Computed values

| Compound | System | Method | Remark | Result |
|---|---|---|---|---|
| substitutional Al on the Ti site in amorphous Ti38B25N37 | mean over sites | PBEsol on r2SCAN geometries | not checked against measurements; a learned potential made the glass | site-substitution energy against elemental bulk Al and Ti 1.71 eV |
| Cu(110) with one Cu atom 3.7 Å below the surface replaced by Hf | - | RPBE on rescaled rev-vdW-DF2 geometries | the same calculation in rev-vdW-DF2 missed its lab check on pure metals | substitution energy of Hf for Cu relative to bulk Hf and bulk Cu 0.32 eV |
| substitutional Sb at the Nb site 0.7 Å below the Si-terminated NbSi2(10-12) surface | Sb relaxes off the site | RPBE on rescaled rev-vdW-DF2 geometries | the same calculation in rev-vdW-DF2 missed its lab check on pure metals | ΔE_sub (Sb from SbH3(g) − 3/2 H2(g), Nb to Nb(s)) 0.38 eV |
| substitutional Cl on one Al site 2.9 Å below the Al-terminated NiAl(100) surface | - | RPBE on rescaled rev-vdW-DF2 geometries | the same calculation in rev-vdW-DF2 missed its lab check on pure metals; the clean slab may be magnetic; run without spin, though it may be magnetic | substitution energy of Cl for Al (Cl referenced to gas-phase HCl minus ½ H2, Al to solid Al) 4.48 eV |
| substitutional Ag at the Mo site 0.6 Å below the Si-terminated Mo3Si(110) surface | - | RPBE on rescaled rev-vdW-DF2 geometries | the same calculation in rev-vdW-DF2 missed its lab check on pure metals | substitution energy of Ag for Mo relative to bulk Ag and bulk Mo 0.81 eV; seg. energy (ref. like site at depth 4.1 Å, negative favors this site) -2.00 eV |
| P in place of one Ru atom in the top plane of the Al/Ru-terminated RuAl(110) surface | - | rev-vdW-DF2 | this method missed its lab check on pure metals | ΔE_sub (P from PH3(g) − 3/2 H2(g), Ru to Ru(s)) -1.13 eV; seg. energy (ref. like site at depth 4.2 Å, negative favors this site) -1.79 eV |
| N in place of one Ir atom 4.4 Å below the Ir(111) surface | N relaxes off the site | RPBE on rescaled rev-vdW-DF2 geometries | the same calculation in rev-vdW-DF2 missed its lab check on pure metals | ΔE_sub (N from NH3(g) − 3/2 H2(g), Ir to Ir(s)) 4.73 eV |
| Mg substituting for one Si atom in the outermost atomic layer of Si-terminated IrSi(011) | axes b < a < c | rev-vdW-DF2 | this method missed its lab check on pure metals | substitution energy of Mg for Si relative to bulk Mg and bulk Si 0.29 eV |
| substitutional W at the Ru site 2.2 Å below the Ru/Si-terminated (110) surface of CsCl-type RuSi | - | BEEF-vdW on rescaled rev-vdW-DF2 geometries | the same calculation in rev-vdW-DF2 missed its lab check on pure metals | substitution energy of W for Ru relative to bulk W and bulk Ru 2.12 eV; seg. energy (ref. like site at depth 4.2 Å, negative favors this site) 0.32 eV |
| Ru(10-11) with one Ru atom 2.3 Å below the surface replaced by N | N relaxes off the site | r2SCAN+rVV10 on rescaled rev-vdW-DF2 geometries | the same calculation in rev-vdW-DF2 missed its lab check on pure metals | ΔE_sub (N from NH3(g) − 3/2 H2(g), Ru to Ru(s)) 3.78 eV; seg. energy (ref. like site at depth 4.4 Å, negative favors this site) -0.48 eV |
| P_Si defect in the first atomic layer of Si-terminated t-MoSi2(112) | - | rev-vdW-DF2 | this method missed its lab check on pure metals | ΔE_sub (P from PH3(g) − 3/2 H2(g), Si to Si(s)) -0.65 eV; seg. energy (ref. like site at depth 4.4 Å, negative favors this site) -0.33 eV |
| one Pt atom filling a single Ti vacancy 1.8 Å beneath the Si-terminated (111) facet of TiSi2 (C54) | axes a < b < c | r2SCAN+rVV10 on rescaled rev-vdW-DF2 geometries | the same calculation in rev-vdW-DF2 missed its lab check on pure metals; the clean surface is partly reconstructed | substitution energy of Pt for Ti relative to bulk Pt and bulk Ti 1.20 eV; seg. energy (ref. like site at depth 4.7 Å, negative favors this site) -0.36 eV |